Computed values

According to the study of a defect (r2SCAN, against HSE06's band edges, with one trapped carrier's self-interaction removed), O at an interstitial site in Ag2In2S5Zn in No. 8 has a defect's formation energy in mid-gap, under the growth that favours it of 1.64 eV and an interstitial's formation energy in mid-gap, from its element of -0.28 eV.
According to DFT-r2SCAN, CaMgO2 in No. 166 has a volume of 11.5 Å³ per atom.
According to G0W0 with the Wannier-Mott model (from r2SCAN), BaZn2O3 in Immm (remark: estimated for the indirect exciton, with the direct one at 3.94 eV, and with the binding by the Wannier-Mott model) has a calculated optical gap by G0W0 and the Bethe-Salpeter equation of 3.37 eV.
According to DFT-r2SCAN, a neutral Al vacancy defect in Al2Au2La in No. 129 (aluminum chemical potential at its upper limit) has a formation energy of 1.85 eV.
At the r2SCAN+rVV10 level, the (021) surface of CsNd2Ag3Te5 in Cmcm shows a surface energy of 0.44 J/m².
According to DFT-HSE06, CaTa2O6 in Pnma has a magnetic moment of 0.00 μB per atom.
At the DFT-r2SCAN level, Ba8MoO32Sr7 in No. 1 shows a bulk modulus of 59 GPa.
At the DFT-PBEsol level, Al4As3Sb in No. 215 shows a magnetic moment of 0.00 μB per atom.
At the DFT-r2SCAN level, MoSi2-type Al2Fe shows a mean energy of a set of vacancies of 1.87 eV.
According to DFT-r2SCAN, the (211) facet of Si2TaTi2 in No. 127 (remark: on (211), O next to Ta and Ti, H to Si and Ti) has a barrier to splitting adsorbed H2O in r2SCAN of 0.26 eV and a transition-state energy for splitting H2O in r2SCAN of -1.033 eV.
According to DD-r2SCANH with spin-orbit coupling, Ga5InN6 in No. 156 has a calculated band gap of 2.89 eV.
At the r2SCAN+U level, the (100) facet of MgNi3O4 in No. 221 (on: cation) shows an adsorption energy of H2O on a metal or metalloid ion of -0.63 eV, an adsorption energy of NH3 on a metal or metalloid ion of -0.74 eV and an adsorption energy of H2O on a metal or metalloid ion less that of NH3 of 0.11 eV.
According to DFT-r2SCAN, Ir2O7Tl2 in No. 227 has a formation energy of -0.92 eV per atom.
According to HSE06+D3, Ho2O2Te in No. 139 (remark: 4f levels left out) has a calculated band gap of 1.63 eV.
At the r2SCAN+U+rVV10 level, CuFeO3 in No. 2 shows a density of 5.36 g/cm³ and an energy above competing phases of 117 meV/atom.
According to DFT-r2SCAN, Si3W5 in No. 140 has a shear modulus of 136 GPa and a Young's modulus of 353 GPa.